DFT results

HSE06 gives ScAlIn (space group F-43m) a volume of 23 Å3/atom. BLYP gives ZnMgNaRbAs2 (space group Pmm2, #25) a ΔE_mix vs. P4mm RbNaMg2As2 and P4mm RbNaZn2As2 of -15.55 meV atom⁻¹. r2SCAN+D4 gives ordered CdS0.2Te0.8 (space group R3m, #160) a computed energy gap of 0.7 eV. HSE06 gives AlAgAu2 (space group R-3m, #166) a volume of 17 Å3/atom. r2SCAN+D3(BJ) predicts that Janus SnSSe (space group P3m1, #156) (+1% [11-20] uniaxial strain) has a lattice parameter a of 3.745 Å, a cell length c of 6.066 Å, a crystallographic density Dx of 5.146 g/cm³, a nearest-neighbor distance averaged over all atoms of 2.621 Å, a minimum first-shell coordination distance d_min of Sn of 2.592 Å and a distance from Sn to its farthest first-shell neighbor of 2.691 Å. PBEsol predicts that Fe2SrBaN6 (space group Fm-3m, #225) has a min. optical phonon freq. at Γ (imag. as negative) of -230.8 cm-1. r2SCAN+D3(BJ) gives SnZrSSe3 (space group Cm, #8) (remark: without LO-TO splitting) a top zone-centre optical mode of 311 cm-1. rVV10 predicts that CuH4WNS4 (space group I-4, #82) has an effective mass of electrons of 2.35 mₑ. PET-OMAD-S (machine-learned potential) gives Nb2CuS5O (space group P1, #1) (+4.5% [010] uniaxial strain, lateral dimensions fixed) a strain-induced change in total energy of 10.19 meV atom⁻¹ and a uniaxial stress σ (positive in tension) of 3.533 GPa. HSE06 predicts that AuMoNb2 (space group P4/mmm, #123) has a D(E) averaged from about 0.2 eV below to about 0.2 eV above EF of 0.738 states/eV per atom and a mean carrier speed at the Fermi energy of 4.175 10⁵ m/s. AM05 gives Lu3GaAlN5 (space group I4mm) (remark: doubtful: the gap is so narrow that the bands may be crossed or inverted) a computed energy gap of 0.1 eV. PBEsol gives Sn4MgS5 (space group R-3m) (on the lattice of Pb4MgS5) a computed energy gap of 0.0 eV. mTASK predicts that SnHf2STeSe4 (space group P1, #1) has a D(E) averaged from about 0.4 eV below to about 0.4 eV above EF of 0.162 states/eV per atom. PBEsol gives cesium hexafluoroaurate (space group R-3m, #166) ((0001) biaxial strain, ε = +1%) a volume of 19 Å3/atom. HSE06 gives Ba2CaSr3F6 (space group C2/m) a ΔEf of -2.9 eV/atom. PET-MAD-S 1.6 (machine-learned potential) gives Ac2Lu2Te5S (space group Cm) (-0.8% biaxial strain in the (010) plane) a volume of 33 Å3/atom.